DFT results

Ga$_{3}$Rh$_{2}$Sc$_{2}$ (C2/m) by r2SCAN meta-GGA -> reflectivity at 450 nm 45 %, reflectivity at 550 nm 45 %, reflectivity at 633 nm 51 %, reflectivity at 650 nm 53 %